Calculated properties

With DFT-LDA, we obtain for CdO (P4/nmm) (remark: doubtful) a density of states within about 0.2 eV of the Fermi energy of 0.132 states/eV per atom.

With DFT (PBE), we obtain for the Cr-Co-Ga compound Cr₂CoGa (Fm3̄m, #225) (P = 3 GPa) a density of states within about 0.2 eV of the Fermi energy of 1.087 states/eV per atom, a mean magnitude of the group velocity on the Fermi surface of 1.844 10⁵ m/s and a maximum spin magnetic moment on a single atom of 2.213 μB.

Calculations on AgNiAsBr (R3m, #160) (in the AgNiAsCl lattice) with DFT (PBE) yield a density of states within about 0.2 eV of the Fermi energy of 0.606 states/eV per atom and a mean magnitude of the group velocity on the Fermi surface of 3.422 10⁵ m/s.

With r2SCAN meta-GGA, we obtain for CdIBr (P4/nmm) (on the lattice of PbIBr) (remark: doubtful) a density of states within about 0.2 eV of the Fermi energy of 0.098 states/eV per atom.

With r2SCAN meta-GGA, we obtain for ZrMoSiN (R3m, #160) a density of states within about 0.2 eV of the Fermi energy of 0.689 states/eV per atom and a mean magnitude of the group velocity on the Fermi surface of 3.150 10⁵ m/s.

Calculations on La₂FeCoSi₂ (lanthanum iron cobalt silicide) (P4̄m2, #115) ((001)-plane biaxial strain: -2.25%, cell clamped out of plane) with DFT (PBEsol) (remark: doubtful: the average over energy may be far from the value at the Fermi level itself, and can even change the other way) yield a density of states within about 0.2 eV of the Fermi energy of 0.461 states/eV per atom.

With DFT (PBEsol), we obtain for the Ru-Rh-Al compound RuRhAl (P3m1, #156) a density of states within about 0.2 eV of the Fermi energy of 0.680 states/eV per atom and a mean magnitude of the group velocity on the Fermi surface of 3.850 10⁵ m/s.

Calculations on the Mn-Fe-Sn compound Mn₃Fe₃Sn₂ (P6̄m2, #187) ((0001)-plane biaxial strain: -3%) with AM05 yield a density of states within about 0.2 eV of the Fermi energy of 0.968 states/eV per atom, a spin polarization near the Fermi level of 15.27 % and a maximum spin magnetic moment on a single atom of 2.012 μB.

With RPBE, we obtain for SrGaAl₂Si (strontium gallium aluminum silicide) (P3̄m1, #164) (uniaxially strained by +2% along [11̄00]) a density of states within about 0.2 eV of the Fermi energy of 0.318 states/eV per atom.

Calculations on WPdGe (tungsten palladium germanide) (P4/nmm, #129) with TPSS yield a density of states within about 0.2 eV of the Fermi energy of 0.606 states/eV per atom.

Calculations on HfZr3C2Ge2 (Cmm2) with r2SCAN meta-GGA yield a density of states within about 0.2 eV of the Fermi energy of 0.758 states/eV per atom.

Calculations on In₂GaNAs₂ (P3m1, #156) with r2SCAN meta-GGA yield a density of states within about 0.2 eV of the Fermi energy of 0.156 states/eV per atom.